Calculated properties

MACE-MPA-0 (machine-learned potential) predicts that rock salt yttrium bismuthide(001) in Fm-3m (12.7 Å film) has a specific surface energy of 0.46 J/m². PBE gives Heusler TiRu2Al(110) (8.5 Å film) (remark: doubtful: it includes the strain energy of another functional's geometry) a specific surface energy of 2.28 J/m².